Simulation summary

[DFT (r2SCAN)] MgGeAs2O8 in C2/m: maximum phonon frequency at Γ (simulation cell) = 964.7 cm^-1
[rVV10] HfZr2SeS5 in No. 8: maximum phonon frequency at Γ (simulation cell) = 306.2 cm^-1, ΔE_mix vs. P-31m HfZr2Se6 and P-31m HfZr2S6 = 1.335 meV/atom
[r²SCAN+D3(BJ)-ATM] Li4HfPtO6 in No. 5: maximum phonon frequency at Γ (simulation cell) = 629.9 cm^-1, ΔE_mix vs. C2/m Li2PtO3 and C2/m Li2HfO3 = 3.597 meV/atom
[DFT (r2SCAN)] CuAl2Ga3O8 in No. 160: maximum phonon frequency at Γ (simulation cell) = 747.1 cm^-1, ΔE_mix vs. F-43m CuGa5O8 and F-43m CuAl5O8 = 32.95 meV/atom
[DFT (PBEsol)] HfMn4Zn in No. 216: maximum phonon frequency at Γ (simulation cell) = 353.8 cm^-1, Hill-averaged Poisson ratio = 0.335, polycrystalline longitudinal sound velocity = 5.696 km/s, polycrystalline transverse sound velocity = 2.835 km/s, ΘD (elastic) = 407.7 K
[hybrid DFT (HSE06)] RbCrTeS in Cm: maximum phonon frequency at Γ (simulation cell) = 304.1 cm^-1, largest local magnetic moment (spin contribution) = 3.211 Bohr magnetons, ΔE_mix vs. R3m RbCrS2 and R3m RbCrTe2 = 63.40 meV/atom
[DFT (r2SCAN)] BaPdO3 in No. 194: maximum phonon frequency at Γ (simulation cell) = 598.0 cm^-1
[EAM (force field)] Pd3Cu in No. 123: maximum phonon frequency at Γ (simulation cell) = 226.6 cm^-1
[r²SCAN+D3(BJ)-ATM] Ag3ScCl6 in No. 148: maximum phonon frequency at Γ (simulation cell) = 293.0 cm^-1
[DFT (r2SCAN)] Sc2InAuO6 in No. 2: maximum phonon frequency at Γ (simulation cell) = 668.1 cm^-1, ΔE_mix vs. P-1 Sc3AuO6 and P-1 In3AuO6 = 1.824 meV/atom
[DFT (r2SCAN)] Ca6Sn2NF in Fm-3m: maximum phonon frequency at Γ (simulation cell) = 433.3 cm^-1
[DFT (r2SCAN)] ordered Ge0.5Sn0.5Se in No. 12 (remark: doubtful: differences from other cells or methods may come from unequal k-meshes, smearings or other settings): maximum phonon frequency at Γ (simulation cell) = 151.9 cm^-1